Relaxed structures from a DFT study of interstitial H in amorphous In-Ga-Mg oxide (In:Ga:Mg = 1:1:1)

They can include metastable forms and reference structures, such as a clean host or a free molecule. Learned potentials proposed many of the starting structures, and made any amorphous part.

A periodic cell (Ga22HIn22Mg22O88, charge -1), relaxed in HSE06:
155
Lattice="12.3626 0 0 0 12.3626 0 0 0 12.3626" pbc="T T T"
Mg 9.29 2.761 0.037
O 11.507 3.901 0.009
O 4.876 3.411 0.394
Mg 2.692 2.952 0.462
Ga 5.013 5.268 0.601
O 6.671 6.03 0.653
In 3.101 9.322 0.719
Ga 0.15 8.102 0.826
Ga 10.635 5.384 0.986
O 0.073 6.269 1.009
O 8.984 4.464 1.107
O 10.892 8.959 1.133
O 5.899 0.762 1.196
O 4.961 8.403 1.189
In 6.784 9.617 1.208
Mg 4.277 12.098 1.169
Mg 11.213 10.917 1.3
O 8.319 8.202 1.532
O 0.74 11.489 1.475
Mg 12.267 2.973 1.642
O 8.207 11.166 1.621
O 3.425 1.463 1.737
O 1.678 8.447 1.845
Mg 1.928 5.576 1.923
O 9.822 1.895 1.988
Ga 5.163 2.331 1.962
O 1.749 3.651 2.017
O 3.966 5.889 2.004
In 7.903 0.886 2.077
Mg 7.885 6.18 2.169
O 6.99 2.675 2.558
O 9.914 6.418 2.623
Ga 9.904 8.24 2.569
O 3.618 10.849 2.596
O 11.356 4.414 2.725
Ga 4.818 7.375 2.774
Mg 9.381 3.703 2.919
Ga 1.804 11.252 2.951
O 10.702 11.259 3.13
O 0.054 1.959 3.338
O 6.388 9.864 3.298
Ga 8.839 10.896 3.31
In 2.22 2.153 3.388
Ga 11.651 6.16 3.488
O 6.496 7.091 3.498
O 11.66 8.048 3.6
O 4.689 3.07 3.661
O 1.21 6.2 3.725
In 10.651 0.95 3.811
O 7.934 4.787 3.85
Mg 1.43 8.246 3.776
O 3.636 8.107 3.947
Ga 5.014 10.843 3.935
O 9.177 9.239 4.001
O 8.572 0.186 4.084
O 2.003 0.225 4.229
Ga 6.564 3.393 4.194
O 0.821 10.302 4.205
O 5.79 0.088 4.388
Mg 11.226 9.773 4.407
Mg 11.992 3.559 4.451
O 10.078 2.869 4.724
Mg 7.335 8.853 4.719
Ga 7.084 6.026 4.923
O 1.956 3.487 5.013
Mg 3.897 4.349 4.992
O 5.79 4.808 5.34
O 11.529 5.386 5.255
Ga 0.769 11.82 5.414
O 4.382 10.332 5.619
Mg 7.4 0.077 5.707
O 11.526 0.309 5.689
In 4.34 0.828 5.672
O 7.239 2.499 5.725
Ga 3.553 8.662 5.687
O 1.751 8.254 5.808
In 1.237 6.046 5.852
O 7.501 7.372 6.017
Ga 8.966 3.114 6.144
O 7.428 10.327 6.109
O 3.24 5.755 6.26
O 10.97 9.617 6.283
Ga 2.312 3.212 6.833
O 4.158 3.158 6.764
O 8.565 4.82 6.888
In 10.467 6.036 6.877
H 2.61 1.002 6.962
O 1.282 11.073 6.97
In 6.024 3.908 7.249
In 0.359 9.054 7.172
O 0.887 4.221 7.311
O 4.44 8.277 7.253
O 8.505 0.187 7.352
O 0.079 6.904 7.435
In 5.723 10.238 7.363
O 5.606 0.267 7.525
In 9.276 9.782 7.491
In 10.512 0.444 7.594
O 2.256 1.535 7.722
O 9.97 2.624 7.657
Ga 4.042 6.536 7.738
O 9.648 7.579 7.895
O 5.713 5.822 8.119
In 7.537 7.002 8.086
Mg 11.811 3.226 8.277
O 7.549 9.091 8.527
O 12.16 1.258 8.633
Mg 7.195 0.712 8.718
O 7.04 2.846 8.674
O 10.782 4.989 8.748
O 10.559 11.01 8.707
Mg 0.714 5.54 8.769
In 1.293 12.031 8.766
In 4.248 1.276 8.903
In 8.831 3.972 9.058
O 2.693 6.319 9.074
O 0.877 9.47 9.118
O 5.487 10.382 9.39
O 3.148 12.088 9.609
O 4.198 3.225 9.733
O 8.29 5.955 9.739
In 10.379 6.799 9.915
O 0.516 3.693 9.959
Ga 7.115 9.94 10.124
In 1.823 7.987 10.252
O 7.873 11.671 10.336
O 5.848 1.105 10.413
Mg 3.388 4.921 10.369
O 0.23 6.454 10.449
In 11.589 10.162 10.429
O 10.129 8.743 10.47
In 12.205 1.832 10.722
In 6.015 3.187 10.731
Mg 4.093 10.711 10.657
O 0.464 11.981 10.717
O 10.174 1.697 10.837
O 7.993 3.638 11.057
O 3.623 8.711 11.117
Ga 9.368 0.072 11.236
O 4.827 5.84 11.219
Ga 0.473 4.865 11.477
O 7.18 8.737 11.496
Mg 5.443 7.644 11.673
O 0.735 9.042 11.734
Ga 6.561 0.134 11.811
Mg 8.118 5.454 11.8
O 10.506 11.257 11.927
O 2.237 4.739 11.961
O 9.852 6.453 11.966
Mg 9.249 8.382 12.158
O 5.627 10.946 12.219
O 8.14 1.015 12.295
O 1.161 1.679 12.336
O 3.009 11.29 12.283
Ga 1.427 12.196 12.28

A periodic cell (Ga22HIn22Mg22O88, charge -1), relaxed in r2SCAN:
155
Lattice="12.3626 0 0 0 12.3626 0 0 0 12.3626" pbc="T T T"
O 2.986 11.356 0.122
O 4.971 3.454 0.364
Mg 2.746 3.006 0.478
Ga 5.104 5.3 0.643
O 6.725 6.142 0.697
O 12.347 6.134 0.816
Ga 0.153 7.982 0.795
Ga 10.618 5.348 0.977
In 2.975 9.324 0.963
O 8.99 4.466 1.06
O 10.97 8.983 1.131
O 6.045 0.809 1.191
In 6.875 9.73 1.174
Mg 4.393 12.139 1.247
O 5.016 8.55 1.279
Mg 10.701 11.072 1.29
O 0.249 11.763 1.346
O 8.398 8.294 1.532
Mg 12.242 2.884 1.613
O 8.518 11.166 1.555
O 3.535 1.526 1.724
O 1.807 7.722 1.663
Mg 1.999 5.635 1.827
In 8.083 0.899 1.942
O 9.996 1.882 1.9
Ga 5.3 2.376 1.934
O 1.738 3.676 2.004
O 4.092 5.891 2.075
Mg 7.941 6.31 2.209
Ga 1.179 10.676 2.518
O 7.18 2.691 2.576
O 9.975 6.483 2.616
Ga 9.985 8.323 2.607
O 11.339 4.391 2.691
Ga 4.881 7.429 2.789
Mg 9.325 3.65 2.86
O 4.193 11.149 2.943
O 0.139 1.869 3.346
In 2.266 2.14 3.334
O 6.771 10.181 3.277
O 10.607 11.217 3.256
Ga 8.681 10.868 3.406
H 3.467 11.57 3.433
O 4.797 3.218 3.533
Ga 11.643 6.138 3.519
O 6.554 7.253 3.577
O 1.204 6.089 3.724
Mg 1.543 8.056 3.659
O 11.752 8.094 3.655
In 10.689 0.894 3.829
O 7.951 4.881 3.823
O 3.658 8.206 3.906
O 8.499 0.251 4.041
O 9.226 9.204 4.117
Ga 6.601 3.446 4.171
O 0.659 10.624 4.283
Mg 12.043 3.519 4.394
Ga 5.513 11.053 4.353
O 10.085 2.853 4.647
Mg 11.167 9.821 4.626
O 2.425 0.542 4.744
O 5.652 0.492 4.709
Mg 7.364 8.854 4.755
Mg 3.909 4.376 4.89
O 1.952 3.497 4.977
Ga 7.123 6.071 4.97
O 5.805 4.866 5.345
O 11.545 5.322 5.256
Ga 0.922 12.03 5.458
Ga 3.5 8.889 5.607
Mg 7.389 0.458 5.685
O 7.294 2.596 5.726
O 1.753 8.29 5.693
O 4.154 10.635 5.726
O 11.616 0.46 5.754
In 1.281 5.953 5.841
O 6.817 10.507 5.79
In 4.1 0.738 6.035
Ga 9.031 3.199 6.091
O 7.526 7.423 6.073
O 3.293 5.723 6.246
O 4.2 2.977 6.444
O 10.999 9.736 6.588
Ga 2.318 3.041 6.769
O 8.632 4.892 6.842
In 10.525 6.026 6.877
O 1.336 11.095 6.987
O 4.414 8.357 7.135
In 5.926 3.899 7.225
In 0.509 9.07 7.173
O 8.456 0.328 7.318
O 1.008 4.188 7.326
O 0.152 6.891 7.407
In 5.581 10.292 7.427
In 10.501 0.546 7.582
O 2.565 1.363 7.569
O 10.032 2.695 7.601
O 5.418 0.31 7.689
Ga 4.06 6.615 7.665
O 9.691 7.501 7.97
O 5.701 5.857 8.095
In 7.54 7.038 8.11
In 9.666 9.617 8.199
Mg 11.875 3.276 8.27
O 7.595 9.216 8.473
O 12.277 1.356 8.573
O 7.028 2.91 8.645
Mg 7.127 0.794 8.695
In 1.377 12.165 8.726
O 10.834 4.976 8.761
Mg 0.831 5.555 8.779
In 8.859 3.985 9.025
In 4.148 1.347 9.123
O 2.756 6.411 9.063
O 10.431 11.394 9.092
O 0.904 9.479 9.167
O 5.328 10.222 9.447
O 4.242 3.395 9.599
O 8.286 5.975 9.745
O 3.109 12.129 9.835
In 10.453 6.745 9.945
O 0.63 3.785 9.968
Ga 7.02 9.984 10.1
O 7.742 11.729 10.176
In 1.897 8.02 10.317
O 10.219 8.808 10.257
Mg 3.425 5.026 10.378
O 0.28 6.504 10.435
O 5.832 1.25 10.469
O 10.209 1.706 10.614
In 11.77 10.219 10.599
In 12.255 1.926 10.715
In 6.045 3.35 10.691
O 0.483 12.068 10.723
Mg 4.056 10.718 10.837
Ga 9.462 12.355 10.815
O 8.056 3.677 11.028
O 4.929 5.857 11.236
O 3.617 8.739 11.307
Ga 0.494 4.916 11.536
O 7.232 8.794 11.476
Ga 6.648 0.218 11.761
Mg 8.137 5.508 11.802
Mg 5.44 7.717 11.757
O 0.793 9.07 11.825
O 10.297 11.096 11.802
O 2.294 4.829 11.997
O 9.854 6.547 11.961
O 8.298 0.968 12.145
Mg 9.314 8.516 12.102
O 5.688 11.031 12.197
O 1.231 1.763 12.326
Mg 9.409 2.742 12.258
O 11.478 3.797 12.282
Ga 1.397 12.267 12.339

A periodic cell (Ga22HIn22Mg22O88, charge -1), relaxed in HSE06:
155
Lattice="12.3626 0 0 0 12.3626 0 0 0 12.3626" pbc="T T T"
O 2.995 11.37 0.125
O 4.99 3.477 0.355
Mg 2.734 3.006 0.482
Ga 5.103 5.329 0.632
O 6.746 6.107 0.698
O 12.342 6.136 0.812
Ga 0.148 7.979 0.793
In 2.96 9.33 0.947
O 9.01 4.444 1.044
Ga 10.621 5.347 0.972
O 10.967 8.978 1.133
O 6.039 0.831 1.18
In 6.872 9.729 1.181
O 5.003 8.564 1.277
Mg 10.707 11.064 1.283
O 0.257 11.756 1.335
Mg 4.39 12.156 1.262
O 8.393 8.302 1.529
Mg 12.236 2.907 1.625
O 8.503 11.173 1.551
O 3.538 1.553 1.746
O 1.8 7.729 1.662
Mg 1.995 5.637 1.83
In 8.078 0.901 1.94
O 9.988 1.871 1.912
Ga 5.305 2.401 1.927
O 1.729 3.677 2.005
O 4.089 5.903 2.067
Mg 7.938 6.321 2.203
Ga 1.185 10.683 2.514
O 7.188 2.684 2.579
O 9.972 6.485 2.604
Ga 9.982 8.322 2.603
O 11.33 4.401 2.695
Mg 9.317 3.646 2.849
Ga 4.865 7.439 2.783
O 4.199 11.181 2.966
O 10.602 11.225 3.246
In 2.251 2.15 3.34
O 6.771 10.188 3.283
O 0.13 1.883 3.355
Ga 8.679 10.871 3.395
O 4.823 3.241 3.532
Ga 11.634 6.145 3.522
H 3.481 11.604 3.458
O 6.538 7.263 3.572
O 11.745 8.094 3.649
O 1.193 6.09 3.729
Mg 1.541 8.048 3.657
In 10.684 0.894 3.825
O 7.942 4.892 3.811
O 3.652 8.207 3.911
O 8.497 0.247 4.033
O 9.225 9.212 4.105
Ga 6.615 3.457 4.165
O 0.656 10.642 4.272
Mg 12.006 3.526 4.387
Ga 5.516 11.051 4.373
O 10.079 2.849 4.647
Mg 11.168 9.825 4.619
O 5.654 0.484 4.745
O 2.415 0.567 4.772
Mg 7.37 8.854 4.759
Mg 3.927 4.368 4.906
O 1.988 3.5 4.977
Ga 7.109 6.083 4.951
O 11.54 5.325 5.255
O 5.815 4.869 5.354
Ga 0.914 12.031 5.464
Ga 3.49 8.889 5.606
Mg 7.401 0.491 5.674
O 7.306 2.611 5.718
O 1.744 8.299 5.688
O 4.141 10.633 5.735
O 11.596 0.443 5.75
In 1.283 5.944 5.834
O 6.787 10.47 5.804
In 4.101 0.751 6.046
Ga 9.04 3.194 6.1
O 7.542 7.41 6.064
O 3.286 5.719 6.253
O 4.214 2.983 6.47
O 11 9.7 6.579
Ga 2.329 3.048 6.768
O 8.657 4.881 6.854
In 10.545 6.009 6.893
O 1.307 11.103 7.001
O 4.395 8.355 7.135
In 5.943 3.911 7.224
In 0.505 9.061 7.167
O 8.454 0.345 7.306
O 1.005 4.175 7.321
O 0.169 6.87 7.395
In 5.547 10.291 7.427
In 10.496 0.539 7.583
O 2.576 1.381 7.58
O 10.033 2.686 7.613
O 5.398 0.311 7.701
Ga 4.059 6.612 7.668
O 9.707 7.482 7.972
O 5.708 5.864 8.082
In 7.556 7.035 8.099
In 9.686 9.591 8.201
Mg 11.875 3.27 8.277
O 7.624 9.196 8.483
O 12.27 1.346 8.577
O 7.027 2.911 8.638
Mg 7.123 0.784 8.682
In 1.385 12.184 8.72
O 10.828 4.968 8.769
Mg 0.846 5.544 8.775
In 8.851 3.997 9.01
In 4.152 1.354 9.13
O 2.764 6.405 9.071
O 10.43 11.374 9.07
O 0.883 9.436 9.157
O 5.342 10.217 9.443
O 4.261 3.384 9.655
O 8.288 5.97 9.732
O 3.114 12.135 9.822
In 10.455 6.735 9.948
O 0.617 3.768 9.965
Ga 7.037 9.979 10.088
O 7.753 11.723 10.178
In 1.888 8.012 10.311
O 10.228 8.793 10.257
Mg 3.445 5.034 10.4
O 0.283 6.486 10.428
O 5.842 1.223 10.461
O 10.231 1.679 10.648
In 11.771 10.209 10.588
In 12.262 1.914 10.712
In 6.069 3.295 10.708
O 0.494 12.047 10.708
Mg 4.063 10.735 10.834
Ga 9.462 12.346 10.832
O 8.063 3.669 11.012
O 4.88 5.946 11.267
O 3.588 8.772 11.297
Ga 0.496 4.903 11.528
O 7.218 8.809 11.481
Mg 5.398 7.78 11.74
Ga 6.651 0.205 11.766
Mg 8.142 5.494 11.799
O 0.779 9.052 11.812
O 10.309 11.085 11.795
O 2.288 4.81 11.991
O 9.851 6.538 11.952
O 8.295 0.963 12.147
Mg 9.308 8.503 12.1
O 5.691 11.034 12.213
O 1.248 1.75 12.298
Mg 9.417 2.734 12.255
O 11.492 3.797 12.291
Ga 1.398 12.258 12.325

A periodic cell (Ga22In22Mg22O88), relaxed in r2SCAN:
154
Lattice="12.3626 0 0 0 12.3626 0 0 0 12.3626" pbc="T T T"
O 1.159 1.722 0.014
Ga 1.481 12.242 0.009
O 4.886 3.393 0.341
Mg 2.715 2.986 0.445
Ga 5.042 5.239 0.604
O 6.674 6.083 0.656
In 3.135 9.322 0.815
Ga 0.166 8.101 0.852
O 9.003 4.492 1.047
Ga 10.662 5.394 0.974
O 0.094 6.262 0.96
O 5.972 0.759 1.145
In 6.833 9.674 1.119
O 5.029 8.429 1.193
O 10.935 8.999 1.152
Mg 4.354 12.069 1.215
Mg 11.19 10.992 1.394
O 8.36 8.243 1.508
O 8.352 11.151 1.518
Mg 12.21 2.904 1.593
O 0.789 11.573 1.602
O 3.455 1.448 1.705
In 8.025 0.886 1.914
O 9.943 1.905 1.892
Ga 5.237 2.32 1.906
Mg 1.923 5.618 1.901
O 1.688 8.39 1.884
O 1.71 3.683 1.961
O 3.979 5.927 1.967
Mg 7.912 6.248 2.169
O 7.092 2.666 2.517
O 9.954 6.47 2.599
Ga 9.92 8.308 2.606
O 11.342 4.404 2.691
O 3.68 10.863 2.67
Mg 9.335 3.675 2.847
Ga 4.848 7.395 2.767
Ga 1.924 11.322 3.065
O 6.509 10.085 3.187
O 10.616 11.238 3.228
O 0.085 1.874 3.314
In 2.218 2.166 3.285
Ga 8.671 10.881 3.312
O 4.728 3.196 3.491
Ga 11.627 6.159 3.51
O 6.524 7.175 3.528
O 1.189 6.219 3.699
O 11.616 8.093 3.742
In 10.618 0.915 3.81
O 7.929 4.829 3.802
Mg 1.341 8.279 3.795
O 3.696 8.188 3.934
O 8.432 0.222 4.002
Ga 6.566 3.409 4.132
O 9.125 9.252 4.066
Ga 5.189 10.919 4.143
O 0.819 10.415 4.252
Mg 11.993 3.508 4.39
O 2.222 0.325 4.487
O 5.44 0.36 4.471
Mg 11.103 9.828 4.607
O 10.055 2.838 4.654
Mg 7.258 8.852 4.681
O 1.935 3.452 4.938
Mg 3.899 4.33 4.891
Ga 7.104 6.034 4.942
O 11.563 5.308 5.238
O 5.791 4.814 5.321
Ga 0.791 11.866 5.503
Mg 7.232 0.275 5.625
Ga 3.49 8.797 5.636
O 11.53 0.324 5.714
O 7.228 2.501 5.674
O 6.723 10.512 5.684
O 4.034 10.592 5.655
In 1.277 5.949 5.815
O 1.749 8.21 5.771
In 4.011 0.625 5.915
O 7.508 7.407 6.024
Ga 8.956 3.107 6.09
O 3.279 5.669 6.24
O 4.169 2.903 6.406
O 10.989 9.733 6.569
Ga 2.296 2.991 6.734
O 8.612 4.832 6.823
In 10.504 5.958 6.863
O 1.318 10.993 6.993
In 5.895 3.836 7.202
O 4.43 8.322 7.151
In 0.45 8.98 7.2
O 8.415 0.204 7.253
O 0.974 4.11 7.295
O 2.509 1.232 7.369
O 0.121 6.825 7.41
In 5.613 10.252 7.359
O 5.446 0.297 7.527
In 10.444 0.465 7.58
O 9.985 2.609 7.593
Ga 4.06 6.566 7.654
O 9.711 7.474 7.956
O 5.704 5.808 8.062
In 7.544 7.002 8.065
In 9.656 9.599 8.191
Mg 11.836 3.196 8.254
O 7.598 9.181 8.435
O 12.257 1.265 8.542
O 7.032 2.866 8.607
Mg 7.145 0.742 8.657
O 10.818 4.918 8.748
Mg 0.802 5.48 8.745
In 1.371 12.095 8.705
In 4.188 1.301 8.974
In 8.84 3.958 9.017
O 2.733 6.355 9.027
O 10.458 11.342 9.118
O 0.88 9.441 9.164
O 5.391 10.288 9.37
O 4.237 3.336 9.468
O 8.293 5.965 9.728
O 3.146 12.111 9.718
O 0.609 3.683 9.939
In 10.447 6.734 9.925
Ga 7.046 9.952 10.076
O 7.814 11.677 10.227
Mg 3.421 4.953 10.295
In 1.871 7.962 10.284
O 10.193 8.819 10.29
O 5.837 1.202 10.39
O 0.264 6.437 10.415
In 6.01 3.328 10.646
In 11.761 10.221 10.593
O 10.217 1.712 10.665
In 12.264 1.814 10.686
Mg 4.082 10.688 10.719
O 0.572 12.032 10.749
Ga 9.474 0.004 10.969
O 8.021 3.658 11.013
O 4.975 5.7 11.148
O 3.656 8.656 11.188
O 7.235 8.728 11.427
Ga 0.513 4.853 11.468
Ga 6.615 0.18 11.724
Mg 5.516 7.578 11.694
Mg 8.141 5.48 11.786
O 0.794 9.046 11.782
O 2.3 4.779 11.914
O 9.887 6.532 11.95
O 10.548 11.291 11.963
O 8.246 0.986 12.143
Mg 9.304 8.463 12.115
O 5.674 10.972 12.126
Mg 9.365 2.76 12.27
O 11.498 3.904 12.311
O 3.035 11.274 12.351
